DFT-r2SCAN predicts that the Pt2SmSi2(101) surface (space group No. 129) (top layer a half-occupied layer of Sm, then PtSi) has a tensile surface stress averaged over directions of 1.4 N/m.
DFT-r2SCAN gives the (110) surface of ScHf3N4 (space group Pm-3m) (ending in half a plane of Hf2N2 over ScHfN2) a tensile surface stress averaged over directions of 2.3 N/m.
DFT-r2SCAN predicts that the (011) surface of BaNi2Ge (space group Pmmn) (ending in Ba over Ni) has a tensile surface stress averaged over directions of 1.2 N/m.
DFT-r2SCAN gives the Pt2LaSb2(100) surface (space group No. 11) (top layer Sb, then LaPtSb) a tensile surface stress averaged over directions of 1.8 N/m.
r2SCAN+rVV10 predicts that the (010) surface of Hg4Te3Se (space group Pmn21) (ending in Hg2Te2 over HgTeSe) has a tensile surface stress averaged over directions of 0.4 N/m.
DFT-r2SCAN gives the (001) surface of LaRuSi2 (space group P21/m) (ending in Si over La) a tensile surface stress averaged over directions of -0.1 N/m.
DFT-r2SCAN gives the (100) surface of Ca3NiAg (space group P21/m) (ending in Ag over Ca) a tensile surface stress averaged over directions of 0.5 N/m.
DFT-r2SCAN predicts that the magnetoplumbite-type Al12CaO19(10-12) surface (top layer a half-occupied layer of Al, then AlO) has a tensile surface stress averaged over directions of -1.0 N/m.
DFT-r2SCAN predicts that the Rb4P2S6·6H2O(100) surface (space group No. 14) (top layer a half-occupied layer of H, then H, O, H, O, H, a half-occupied layer of H and Rb) has a tensile surface stress averaged over directions of 0.2 N/m.
DFT-r2SCAN predicts that the T′-PdLa2O4(103) surface (top layer a half-occupied layer of O, then O and La) has a tensile surface stress averaged over directions of 1.2 N/m.
DFT-r2SCAN predicts that the Al21Pt8(100) surface (space group No. 88) (top layer a half-occupied layer of Al, then Al and Al) has a tensile surface stress averaged over directions of 2.0 N/m.
DFT-r2SCAN gives the BaN2(001) surface (space group No. 15) (top layer a half-occupied layer of N, then a half-occupied layer of N and Ba) a tensile surface stress averaged over directions of -0.4 N/m.
DFT-r2SCAN predicts that the Sc6S5(131) surface (space group No. 12) (top layer Sc6S5, then Sc6S5) has a tensile surface stress averaged over directions of 1.9 N/m.
r2SCAN+rVV10 predicts that the (001) surface of Ba3GaO (space group Pnma) (ending in 2 Ba over Ba) has a tensile surface stress averaged over directions of 0.8 N/m.
r2SCAN+U gives the Co2Y5O12(010) surface (space group No. 1) (top layer 2 Y, then 4 O) a tensile surface stress averaged over directions of 0.0 N/m.
DFT-r2SCAN gives the IrRu4Y2B4(111) surface (space group No. 69) (top layer a half-occupied layer of Ru, then Y) a tensile surface stress averaged over directions of 1.5 N/m.